Calculated properties

| Crystal | Space group | System | Functional | Remark | Result |
|---|---|---|---|---|---|
| monoclinic Ga₂O₃ | - | Ca_Ga–V_Ga complex, at Ga sites with 4 O neighbors (average 1.84 Å) and 6 O neighbors (average 2.00 Å), spin moment 1 μB in the -1 charge state and 0 μB in the -2 charge state | DFT-HSE06 | one charge is never the lowest (negative U); the host also self-traps holes; such energies were too low in their lab check | vertical emission energy for recombination of a valence band hole with the defect in charge state -2 0.91 eV; Franck-Condon photoionization energy for hole release from charge -1 4.19 eV |
| rutile (TiO₂) | - | Co_Ti, overall spin moment 4 μB when the defect charge is -1, 3 μB when it is -2 | HISS | the spin is unsure; depends on the cell's size; the host also self-traps holes; such values missed their lab check | vertical emission energy for recombination of a valence band hole with the defect in charge state -2 0.66 eV; Franck-Condon photoionization energy for hole release from charge -1 2.49 eV |
| monoclinic ZrO2 | P21/c | Ba on Zr's site, net spin 1 μB at charge +1 and 0 μB at charge 0 | HISS | the same atoms are lower as another defect; such values missed their lab check | vertical luminescence energy for conduction-band electron capture, initial defect charge +1 3.41 eV |
| monoclinic HfO₂ | - | Wᵢ, overall spin moment 1 μB when the defect charge is -3, 0 μB when it is -4 | HISS | one charge is never the lowest (negative U); the host also self-traps holes; such values missed their lab check | vertical emission energy for recombination of a valence band hole with the defect in charge state -4 5.23 eV |
| GaP (gallium phosphide) | - | Pt_Ga, overall spin moment 0 μB when the defect charge is -1, 1 μB when it is -2 | DD-r²SCAN | the spin is unsure; a lower electronic state was found; such values missed their lab check | vertical luminescence energy for conduction-band electron capture, initial defect charge -1 0.66 eV; E_abs for electron photoemission to the conduction band from q = -2 (vertical) 1.16 eV; vertical emission energy for recombination of a valence band hole with the defect in charge state -2 1.20 eV; Franck-Condon photoionization energy for hole release from charge -1 1.70 eV |
| Si2N2O | Cmc21 | Co on Si's site, net spin 4 μB at charge -1 and 3 μB at charge -2 | DFT-HSE06 | such energies were too low in their lab check | vertical luminescence energy for conduction-band electron capture, initial defect charge -1 2.33 eV; E_abs for electron photoemission to the conduction band from q = -2 (vertical) 3.84 eV; vertical emission energy for recombination of a valence band hole with the defect in charge state -2 2.75 eV; Franck-Condon photoionization energy for hole release from charge -1 4.27 eV |
| 4H-SiC | - | complex formed by a vanadium substitutional on Si and a C vacancy, on the hexagonal site of C and the quasi-cubic site of Si, magnetic moment 0 μB at charge -1 and 1 μB at charge -2, metastable configuration at charge -1 | HISS | may be a broken-symmetry spin state; such values missed their lab check | vertical luminescence energy for conduction-band electron capture, initial defect charge -1 0.55 eV; E_abs for electron photoemission to the conduction band from q = -2 (vertical) 1.59 eV; vertical emission energy for recombination of a valence band hole with the defect in charge state -2 2.09 eV; Franck-Condon photoionization energy for hole release from charge -1 3.13 eV |
| GaN (gallium nitride) | - | Zn_Ga–V_Ga complex, spin state with total moment 2 μB for defect charge -2 and 1 μB for defect charge -3, metastable form of the defect at charge -3 | HISS | the pair isn't bound at some charges; such values missed their lab check | vertical luminescence energy for conduction-band electron capture, initial defect charge -2 0.65 eV; E_abs for electron photoemission to the conduction band from q = -3 (vertical) 2.09 eV; vertical emission energy for recombination of a valence band hole with the defect in charge state -3 1.97 eV; Franck-Condon photoionization energy for hole release from charge -2 3.41 eV |
| rutile GeO2 | P42/mnm | Ni on Ge's site, net spin 0 μB at charge 0 and 1 μB at charge -1 | DFT-r2SCAN | such energies were too low in their lab check | vertical luminescence energy for conduction-band electron capture, initial defect charge 0 0.74 eV; E_abs for electron photoemission to the conduction band from q = -1 (vertical) 2.45 eV; vertical emission energy for recombination of a valence band hole with the defect in charge state -1 0.06 eV; Franck-Condon photoionization energy for hole release from charge 0 1.76 eV |
| GaAs (gallium arsenide) | - | N_As–V_As complex, overall spin moment 0 μB when the defect charge is +1, 1 μB when it is 0 | HISS | one charge is never the lowest (negative U); such values missed their lab check | vertical luminescence energy for conduction-band electron capture, initial defect charge +1 0.13 eV; E_abs for electron photoemission to the conduction band from q = 0 (vertical) 1.26 eV; vertical emission energy for recombination of a valence band hole with the defect in charge state 0 0.46 eV; Franck-Condon photoionization energy for hole release from charge +1 1.59 eV |
| ordered Hf₀.₅Zr₀.₅O₂ | Pc | W_Hf–Hᵢ complex, spin state with total moment 1 μB for defect charge 0 and 2 μB for defect charge -1, metastable form of the defect at charge 0 | HISS | the host also self-traps holes; such values missed their lab check | vertical emission energy for recombination of a valence band hole with the defect in charge state -1 3.27 eV; Franck-Condon photoionization energy for hole release from charge 0 5.63 eV |
| alpha-quartz SiO₂ | - | C_Si–Hᵢ complex, spin state with total moment 1 μB for defect charge 0 and 0 μB for defect charge -1, metastable form of the defect at charge 0 | DD-r²SCAN | one charge is never the lowest (negative U); such values missed their lab check | vertical luminescence energy for conduction-band electron capture, initial defect charge 0 0.87 eV; E_abs for electron photoemission to the conduction band from q = -1 (vertical) 6.68 eV; vertical emission energy for recombination of a valence band hole with the defect in charge state -1 3.90 eV; Franck-Condon photoionization energy for hole release from charge 0 9.71 eV |
| hexagonal La2O3 | P-3m1 | Sb on La's site, net spin 0 μB at charge +2 and 1 μB at charge +1, in a metastable form at charge +1 | DFT-HSE06 | one charge is never the lowest (negative U); such energies were too low in their lab check | vertical luminescence energy for conduction-band electron capture, initial defect charge +2 0.31 eV; E_abs for electron photoemission to the conduction band from q = +1 (vertical) 4.39 eV |
| MgO | Fm-3m | Pt on Mg's site, net spin 2 μB at charge 0 and 1 μB at charge -1 | DFT-HSE06 | such energies were too low in their lab check | vertical luminescence energy for conduction-band electron capture, initial defect charge 0 0.24 eV; E_abs for electron photoemission to the conduction band from q = -1 (vertical) 3.22 eV; vertical emission energy for recombination of a valence band hole with the defect in charge state -1 3.32 eV; Franck-Condon photoionization energy for hole release from charge 0 6.30 eV |
| cubic ZnS | - | V_S, overall spin moment 1 μB when the defect charge is +1, 0 μB when it is 0 | DD-r²SCAN | one charge is never the lowest (negative U); such values missed their lab check | vertical luminescence energy for conduction-band electron capture, initial defect charge +1 1.09 eV; E_abs for electron photoemission to the conduction band from q = 0 (vertical) 3.76 eV; vertical emission energy for recombination of a valence band hole with the defect in charge state 0 0.17 eV; Franck-Condon photoionization energy for hole release from charge +1 2.85 eV |
| diamond cubic Si | Fd-3m | Bi on Si's site next to interstitial Si, net spin 0 μB at charge +1 and 1 μB at charge 0, in a metastable form at charge +1 | HISS | it has rearranged away from the named sites; such values missed their lab check | vertical luminescence energy for conduction-band electron capture, initial defect charge +1 0.93 eV; E_abs for electron photoemission to the conduction band from q = 0 (vertical) 1.01 eV; vertical emission energy for recombination of a valence band hole with the defect in charge state 0 0.41 eV; Franck-Condon photoionization energy for hole release from charge +1 0.49 eV |
| cubic Y₂O₃ | Ia3̄ | Si_Y, 6-coordinate Y site, mean Y–O bond length 2.28 Å, spin-only moments 0 μB (charge -1) and 1 μB (charge -2), charge -2 in a higher-lying local minimum | DFT-r2SCAN | it has rearranged away from the named sites; one charge would lose its carrier to a band; the host also self-traps holes; such energies were too low in their lab check | vertical emission energy for recombination of a valence band hole with the defect in charge state -2 3.61 eV |
| rhombohedral lanthanum aluminium oxide | R-3c, rhombohedral | Al-site Bi, spin-polarized, total moment 0 μB at charge state +2 and 1 μB at charge state +1 | DD-r²SCAN | one charge is never the lowest (negative U); such values missed their lab check | vertical luminescence energy for conduction-band electron capture, initial defect charge +2 1.16 eV; E_abs for electron photoemission to the conduction band from q = +1 (vertical) 4.02 eV; vertical emission energy for recombination of a valence band hole with the defect in charge state +1 2.23 eV; Franck-Condon photoionization energy for hole release from charge +2 5.08 eV |
| diamond (C) | - | Cᵢ–Hᵢ complex, overall spin moment 1 μB when the defect charge is 0, 0 μB when it is -1 | HISS | such values missed their lab check | vertical luminescence energy for conduction-band electron capture, initial defect charge 0 1.14 eV; E_abs for electron photoemission to the conduction band from q = -1 (vertical) 1.27 eV; vertical emission energy for recombination of a valence band hole with the defect in charge state -1 4.75 eV; Franck-Condon photoionization energy for hole release from charge 0 4.88 eV |
| β-Si₃N₄ | P6₃/m | Al_Si–Si_N complex, 3-fold Si-coordinated N site, mean distance 1.73 Å, total magnetic moment 0 μB for q = +2 and 1 μB for q = +1 | DFT-r2SCAN | it has rearranged away from the named sites; one charge is never the lowest (negative U); such energies were too low in their lab check | vertical luminescence energy for conduction-band electron capture, initial defect charge +2 2.30 eV; Franck-Condon photoionization energy for hole release from charge +2 2.69 eV |
| h-BN | P6₃/mmc | Be_B, overall spin moment 1 μB when the defect charge is 0, 0 μB when it is -1 | DD-r²SCAN | such values missed their lab check | vertical luminescence energy for conduction-band electron capture, initial defect charge 0 4.97 eV; E_abs for electron photoemission to the conduction band from q = -1 (vertical) 5.91 eV; vertical emission energy for recombination of a valence band hole with the defect in charge state -1 0.83 eV; Franck-Condon photoionization energy for hole release from charge 0 1.77 eV |
| bixbyite In₂O₃ | - | Mo_In–V_In complex, at In sites with 6 O neighbors (average 2.19 Å) and 6 O neighbors (average 2.19 Å), spin moment 1 μB in the +3 charge state and 0 μB in the +2 charge state | DD-r²SCAN | one charge is never the lowest (negative U); the host also self-traps holes; such values missed their lab check | vertical emission energy for recombination of a valence band hole with the defect in charge state +2 0.37 eV; Franck-Condon photoionization energy for hole release from charge +3 3.39 eV |
| sapphire (Al₂O₃) | - | As_O, overall spin moment 1 μB when the defect charge is +2, 0 μB when it is +1 | DD-r²SCAN | one charge is never the lowest (negative U); such values missed their lab check | vertical luminescence energy for conduction-band electron capture, initial defect charge +2 4.53 eV; E_abs for electron photoemission to the conduction band from q = +1 (vertical) 7.52 eV; vertical emission energy for recombination of a valence band hole with the defect in charge state +1 2.63 eV; Franck-Condon photoionization energy for hole release from charge +2 5.62 eV |